DFT results

Zr2Sn3S5Se5 (space group No. 156) / PBE+D3(BJ) / mh* (harmonic average over directions): 0.333 mₑ
MgHgCd2Te4 (space group No. 82) / DFT-LDA / mh* (harmonic average over directions): 0.160 mₑ / G_Hill: 12.75 GPa / Young's modulus E in the Hill approximation: 35.01 GPa / highest zone-center phonon frequency of the computed cell: 258.6 cm-1 / formation energy referenced to the I-42d phases of MgCdTe2 and HgCdTe2: 3.292 meV per atom / Poisson's ratio (Hill): 0.373
ZnCdAl4Se8 (space group No. 5) / PBEsol+D3 (remark: doubtful) / mh* (harmonic average over directions): 0.380 mₑ
Sn2Si3C5 (space group No. 156) / r²SCAN / mh* (harmonic average over directions): 0.514 mₑ